DFT results

Sc-doped monoclinic Hf₀.₅Zr₀.₅O₂ (P21/c) with 6.25% of cation sites doped, charge-compensating O vacancies on 1.56% of O sites and uncompensated O vacancies on a further 1.56%, 0 GPa, Hf₁₅Zr₁₅Sc₂O₆₂ quasirandom supercell, single configuration
functional: HSE06
remark: not checked against measurements
calculated band-gap energy (counting any defect levels): 2.34 eV

wurtzite GaN with 33.3% In on the cation sublattice, (0001) epitaxial film, biaxial strain of -2%, alloy modelled by one Ga₃₂In₁₆N₄₈ SQS, spatially uniform P reversal passing through hexagonal BN-like layers
functional: HSE06 on r2SCAN+rVV10 geometries
calculated band-gap energy (at the transition state): 2.22 eV

perovskite SrZrO3 with 2 Ca for Sr in 8 formula units, one quasi-random cell, stress-free, space group P21/m
functional: r2SCAN+rVV10
remark: not checked against measurements
calculated band-gap energy: 4.36 eV

Pca21-phase HfO₂ doped with 3.12% Al and 3.12% Gd (cation-site basis) and containing 1.56% compensating O vacancies (O-site basis), zero stress, one Hf₃₀AlGdO₆₃ SQS supercell, best unconstrained minimum-energy path found for switching 32 f.u.
functional: HSE06 on r2SCAN+rVV10 geometries
remark: 4f levels left out
calculated band-gap energy (at the transition state): 5.86 eV

RP-type layered perovskite Sr₅Ti₄O₁₃, (001) layer biaxially strained by +0.5%, C2/c space group
functional: LDA
remark: not checked against measurements
calculated band-gap energy: 1.85 eV

non-polar orthorhombic (Pbcn) HfO2 with Al on 6.25% of the cation sites and compensating vacancies on 1.56% of the O sites, with the dopants filling adjacent cation planes in turn, normal to the polar phase's b axis, Hf₃₀Al₂O₆₃ supercell, zero stress
functional: HSE06 on r2SCAN+rVV10 geometries
remark: not checked against measurements
calculated band-gap energy (counting any defect levels): 5.57 eV

wurtzite AlN with La on 25% of the cation sites, with the dopants filling whole columns along c, stress-free, Al36La12N48 cell, uniform polarization reversal through the layered hexagonal structure
functional: HSE06 on r2SCAN+rVV10 geometries
calculated band-gap energy (at the transition state): 2.10 eV

wz-AlN:Zn,Ge with 8.33% Zn and 8.33% Ge as percentages of all cation sites, 0 GPa, Al₄₀Zn₄Ge₄N₄₈ quasirandom supercell, single configuration
functional: PBEsol
remark: the same calculation in HSE06 missed its lab check
calculated band-gap energy (counting any defect levels): 2.68 eV

(100) 180° domain wall in orthorhombic Pca21 HfO₂, with the tetragonal pattern kept and the polar layers in register
functional: HSE06 on r2SCAN+rVV10 geometries
remark: not checked against measurements
calculated band-gap energy (of a single domain, on the supercell's k-mesh): 6.11 eV
calculated band-gap energy (with the walls, on the supercell's k-mesh): 5.98 eV
ΔE_VBM relative to a single domain: 0.06 eV
CBM relative to the single-domain CBM: -0.07 eV

ZrO₂:Gd (Pca2₁, 6.25% cation-site substitution, 1.56% of O sites vacant for charge balance), -2% biaxial strain relative to the polar phase's (111) plane, lowest-energy orientation for this phase, one Zr₃₀Gd₂O₆₃ SQS cell
functional: HSE06 on r2SCAN+rVV10 geometries
remark: not checked against measurements; the best-oriented polar phase is strongly distorted; 4f levels left out
calculated band-gap energy (counting any defect levels): 5.35 eV

rock-salt MgO with 2 Ca for Mg in 16 formula units, one quasi-random cell, stress-free, space group Fmmm
functional: DD-PBE0 on r2SCAN+rVV10 geometries
remark: not checked against measurements
calculated band-gap energy: 7.58 eV

bilayer of H-MoSTe (Te-Mo-S from the bottom) on WSe2 in AbA BcB stacking, bottom-up stacking notation, uppercase anions, strained into a commensurate 1×1 cell
functional: LDA
remark: not checked against measurements
calculated band-gap energy: 0.95 eV

polar orthorhombic (Pca21) ZrO2 with Lu on 12.5% of the cation sites and compensating vacancies on 3.12% of the O sites, stress-free, one quasi-random Zr28Lu4O62 cell, uniform polarization reversal through the tetragonal structure
functional: HSE06 on r2SCAN+rVV10 geometries
calculated band-gap energy (at the transition state): 5.22 eV

Hf₀.₅Zr₀.₅O₂:Gd (Pca2₁, 6.25% cation-site substitution, 1.56% of O sites vacant for charge balance), film orientation (001), biaxial strain -2%, one Hf₁₅Zr₁₅Gd₂O₆₃ SQS, switching path: uniform, via Pbcm, oxygen through the cation planes
functional: HSE06 on r2SCAN+rVV10 geometries
remark: 4f levels left out
calculated band-gap energy (at the transition state): 4.85 eV

polar Pca2₁ orthorhombic Hf₀.₇₅Zr₀.₂₅O₂, zero stress, one Hf₂₄Zr₈O₆₄ SQS supercell, best unconstrained minimum-energy path found for switching 32 f.u.
functional: HSE06 on r2SCAN+rVV10 geometries
calculated band-gap energy (at the transition state): 5.88 eV

(Gd,Sc):HfO₂, tetragonal P42/nmc, 3.12% Gd plus 3.12% Sc cation-site substitution with compensating vacancies on 1.56% of O sites, 0 GPa, Hf₃₀GdScO₆₃ quasirandom supercell, single configuration
functional: HSE06 on r2SCAN+rVV10 geometries
remark: not checked against measurements; the tetragonal cell is distorted, and is tetragonal only on average; 4f levels left out
calculated band-gap energy (counting any defect levels): 5.91 eV

zinc-blende-type AlN alloyed with Cr at a cation fraction of 8.33%, 0 GPa, Al₄₄Cr₄N₄₈ quasirandom supercell, single configuration
functional: PBEsol
remark: the same calculation in HSE06 missed its lab check
calculated band-gap energy (counting any defect levels): 0.00 eV

orthorhombic antipolar HfO₂ (space group No. 61, Pbca) containing manganese on 9.38% of its cation sites and charge-balancing oxygen vacancies on 4.69% of its O sites, 0 GPa, Hf₂₉Mn₃O₆₁ quasirandom supercell, single configuration
functional: HSE06 on r2SCAN+rVV10 geometries
remark: not checked against measurements
calculated band-gap energy (counting any defect levels): 3.64 eV

zinc-blende-type GaN alloyed with Er at a cation fraction of 25%, 0 GPa, Ga₃₆Er₁₂N₄₈ quasirandom supercell, single configuration
functional: HSE06 on r2SCAN+rVV10 geometries
remark: this method missed its lab check; 4f levels left out
calculated band-gap energy (counting any defect levels): 3.04 eV

rutile TiO2 with 2 Y for Ti and 1 O vacancy in 8 formula units, lowest arrangement found, (101) film clamped to the lattice of MoO2, space group P1
functional: HSE06 on r2SCAN+rVV10 geometries
remark: not checked against measurements
calculated band-gap energy: 4.19 eV

rutile-type TiO₂ with 2 substitutional Sc on the Ti sublattice and 1 vacancy on the O sublattice per 12-formula-unit cell, most stable of the arrangements considered, mechanically free, symmetry Pm
functional: r2SCAN+rVV10
remark: not checked against measurements; the rutile cell can't hold a distortion that may lower it
calculated band-gap energy: 2.26 eV

Hf₀.₅Zr₀.₅O₂:Sb (Pca2₁, 18.8% cation-site substitution, 4.69% of O sites vacant for charge balance), 0 GPa, Hf₁₃Zr₁₃Sb₆O₆₁ quasirandom supercell, single configuration
functional: HSE06 on r2SCAN+rVV10 geometries
remark: not checked against measurements
calculated band-gap energy (counting any defect levels): 3.44 eV

the 180° domain wall on (10-10) in wurtzite BeO, the zigzag inversion boundary IDB*, at +2% biaxial strain across the polar axis
functional: r2SCAN+rVV10
remark: not checked against measurements; small changes of the gap are unreliable
calculated band-gap energy (of a single domain, on the supercell's k-mesh): 8.10 eV
calculated band-gap energy (with the walls, on the supercell's k-mesh): 8.00 eV
ΔE_VBM relative to a single domain: 0.06 eV
CBM relative to the single-domain CBM: -0.04 eV

zinc-blende-type AlN alloyed with Er at a cation fraction of 41.7%, 0 GPa, Al₂₈Er₂₀N₄₈ quasirandom supercell, single configuration
functional: r2SCAN+rVV10
remark: the same calculation in HSE06 missed its lab check; 4f levels left out
calculated band-gap energy (counting any defect levels): 2.71 eV

(Sc, Nb) co-doped monoclinic ZrO₂ (P21/c) with 3.12% Sc and 3.12% Nb on the cation sites, 0 GPa, Zr₃₀ScNbO₆₄ quasirandom supercell, single configuration
functional: LDA
remark: not checked against measurements
calculated band-gap energy (counting any defect levels): 3.11 eV

SrGeO₃ with the defect pyrochlore structure, stress-free, space group Fd-3m
functional: HSE06 on r2SCAN+rVV10 geometries
remark: not checked against measurements; the defect-pyrochlore cell's phonons weren't tested
calculated band-gap energy: 1.12 eV

monoclinic (P21/c) ZrO2 with Ce on 12.5% of the cation sites, with the dopants filling adjacent cation planes in turn, normal to the polar phase's c axis, stress-free, Zr28Ce4O64 cell
functional: r2SCAN+rVV10
remark: not checked against measurements
calculated band-gap energy (counting any defect levels): 2.37 eV

polar orthorhombic (Pca21) HfO₂ with Al on 6.25% of the cation sites and F on 3.12% of the anion sites, zero external stress, single Hf₃₀Al₂O₆₂F₂ SQS cell, concerted ferroelectric switching by O migration across the cation layers via Pbcm
functional: HSE06 on r2SCAN+rVV10 geometries
calculated band-gap energy (at the transition state): 5.85 eV

(111)-stacked superlattice of perovskite-structured SrTiO₃ and CaZrO₃, 2 and 2 cation planes in turn, stress-free, space group R3
functional: DD-PBE0 on r2SCAN+rVV10 geometries
remark: not checked against measurements
calculated band-gap energy: 4.88 eV

t-phase ZrO₂ (P42/nmc) with 18.8% Yb (cation-site basis) and 4.69% compensating O vacancies (O-site basis), 0 GPa, Zr₂₆Yb₆O₆₁ quasirandom supercell, single configuration
functional: r2SCAN
remark: not checked against measurements; the tetragonal cell has distorted in this method; nearer to cubic than to tetragonal; 4f levels left out
calculated band-gap energy (counting any defect levels): 4.29 eV

ZrO₂:Zn (Pca2₁, 3.12% cation-site substitution, 1.56% of O sites vacant for charge balance), (001) layer biaxially strained by 0%, one Zr₃₁ZnO₆₃ quasirandom cell, no configurational averaging
functional: HSE06 on r2SCAN+rVV10 geometries
remark: not checked against measurements
calculated band-gap energy (counting any defect levels): 5.04 eV

wurtzite GaN with 16.7% B on the cation sublattice, (0001) layer biaxially strained by -3%, one Ga₄₀B₈N₄₈ quasirandom cell, no configurational averaging
functional: HSE06 on r2SCAN+rVV10 geometries
remark: this method missed its lab check
calculated band-gap energy (counting any defect levels): 3.78 eV